{"compound": "β-Si3N4(0001) with a NH2 coverage of 6.0 nm⁻² and a NH coverage of 6.0 nm⁻²", "system": "etch step (*N)2Si(OH)2 + H2O(g) + NH3(g) → (*N)Si(OH)3 + *NH + NH3(g) (H2O breaking the Si-N back bond, with NH3 as the proton's relay; once the site has reacted with 1 H2O; the site also has a dative bond to *NH2), lateral cell area of 1.50 nm²", "method": "r2SCAN+rVV10", "remark": "other bonds change too; the saddle covers only a later part of the step", "Bader charge on the reacting Si atom in the transition state [e]": 3.26, "Bader charge on the reacting O atom in the transition state [e]": -1.42}
{"compound": "amorphous 4:1:1 indium-gallium-zinc oxide", "system": "In atom (bonded to 6 O; to 7 O without the defect; 2.60 Å from the defect) at an O vacancy holding two H (charge +2; as one H on metal and a hydroxyl; the missing O was bonded to 3 In and 1 Zn; nearest metals In at 2.1 Å, In at 2.3 Å, Zn at 2.3 Å, In at 2.6 Å and Ga at 3.3 Å)", "method": "r²SCAN", "remark": "such values missed their lab check, which had only other elements; a learned potential made the glass", "nuclear quadrupole interaction constant C_Q(¹¹⁵In) [MHz]": -228, "electric field gradient asymmetry parameter": 0.80}
{"compound": "a shorted capacitor of polar (Pca21) Hf0.5Zr0.5O2 (001) between Ti-ended TiN(111) electrodes", "system": "8 cation planes thick, ordered alloy, rock-salt TiN strained to fit the film, abrupt single-domain model, polarization counted from cubic fluorite, with Pt in place of the metal of the electrode's first plane at its top interface, polarized away from the top interface, at the interface that the polarization points away from", "method": "r2SCAN+rVV10", "remark": "not checked against measurements; an electrode reconstructed; the film became distorted at an interface; the film reconstructed here", "areal density of Zr(film)–Pt(electrode) contacts [per nm²]": 10.1, "closest Zr(film)···Pt(electrode) contact [Å]": 2.75, "average Zr(film)–Pt(electrode) bond length [Å]": 3.42}
{"compound": "α-Al2O3", "space_group": "R-3c, No. 167", "system": "vacancy-C pair (V_O–C_Al), M_tot = 0 μ_B at q = +1, M_tot = 1 μ_B at q = 0, metastable state at q = 0", "method": "DD-r2SCAN", "remark": "one charge is never the lowest (negative U); such values missed their lab check", "spectral width of the emission at T = 0 K (e⁻ capture, initial q = +1) [eV]": 0.85, "spectral width of the emission at T = 0 K (h⁺ capture, initial q = 0) [eV]": 0.87}
{"compound": "heavily arsenic-doped β-Ga2O3 (C2/m) with dopants occupying 8.33% of the gallium sites (3.2×10²¹ atoms/cm³)", "system": "neutral dopants in a periodic supercell, site with 6 O neighbours, lattice fixed at the undoped host's r2SCAN values, site symmetry m", "method": "r²SCAN", "remark": "not checked against measurements", "mean bond distance between the arsenic atom and its first neighbours [Å]": 2.117, "min. NN distance of As [Å]": 1.928, "maximum As–ligand bond length [Å]": 2.331, "displacement of the As atom from its ideal lattice site [Å]": 0.08, "mean nearest-neighbour distance at the substitution site in the pristine host [Å]": 1.998, "average relative lattice constant change expected on relaxing the supercell [%]": 0.934}
{"compound": "TiB2", "space_group": "P6/mmm", "system": "Rh migration by the interstitial mechanism", "method": "PBEsol on r2SCAN geometries", "remark": "not checked against measurements", "migration barrier within the (001) plane [eV]": 0.83, "barrier to long-range 3D migration [eV]": 2.23, "true interstitial energy above the ground-state configuration on a host lattice site [eV]": 0.50, "Em for the direct interstitial mechanism, solute never residing on a host site [eV]": 0.33}
{"compound": "diamond-cubic Ge", "space_group": "Fd-3m, No. 227", "system": "O-Sb pair (O_i–Sb_Ge), at the measured lattice, charge +1, atom: Sb with 4 Ge at 2.58 to 2.63 Å and 1 O at 2.89 Å, part of the defect", "method": "r²SCAN", "Sb Bader charge q (ground state) [e]": 0.04}
{"compound": "reaction Ru(cyclo[CCHCHCHCH])(Cp)* → Ru(Cp)* + cyclo[CCHCHCHCH]* on Ru(10-11)", "method": "harmonic transition-state theory on optB88-vdW//rev-vdW-DF2", "remark": "the same calculation in rev-vdW-DF2 missed its lab check on barriers; an adsorbate's ring lies on the surface, and has nearly left its metal", "log10(kf/s⁻¹) at 200 °C": 6.5, "log10(kf/s⁻¹) at 300 °C": 7.6, "log10(kf/s⁻¹) at 400 °C": 8.4}
{"compound": "the reaction AlH2(Cp)* → AlH(Cp)* + H* on Al-terminated NiAl(100)", "method": "harmonic transition-state theory on rev-vdW-DF2", "remark": "this method missed its lab check on barriers; an adsorbate's ring lies on the surface, and has nearly left its metal", "log10(kf/s⁻¹) at 200 °C": 7.0, "log10(kf/s⁻¹) at 300 °C": 8.1, "log10(kf/s⁻¹) at 400 °C": 9.0, "log10 kb (s⁻¹ per site, unit coverages) at 300 °C": 6.8}
{"compound": "SiC", "space_group": "F-43m, No. 216", "system": "N_Si at the C core of the 30° Shockley partial dislocation, Burgers vector 1/6⟨112⟩, line along ⟨110⟩, glide plane (111), core structure: glide set, with its core atoms paired along the line, one defect per 12.3 Å of line", "method": "r²SCAN", "dNN(N), bulk, q = +1 [Å]": 1.68, "Löwdin atomic charge on N in the bulk (q = +1) [e]": 0.04}
{"compound": "strontium-doped monoclinic HfO2, S.G. P21/c, 3.12% cation-site doping, O-site vacancies 1.56% compensating and 3.12% uncompensated", "system": "unstressed, disorder represented by a single Hf31SrO61 quasirandom cell", "method": "GGA-PBEsol", "remark": "not checked against measurements", "smallest pseudocubic lattice constant [Å]": 5.096, "intermediate pseudo-cubic cell parameter [Å]": 5.186, "largest pseudocubic lattice parameter [Å]": 5.263}
{"compound": "Ir", "space_group": "Fm-3m, No. 225", "system": "titanium atoms randomly occupying iridium lattice sites, concentration of 12.0 per 100 host sites, no thermal vibrations, isotropic average", "method": "r2SCAN + Kubo-Greenwood on PBEsol geometries", "remark": "spin-orbit coupling, which is left out, would probably raise it", "residual electrical resistivity [micro-ohm cm]": 39.6, "residual resistivity per unit defect concentration [μΩ cm per % of sites]": 3.3}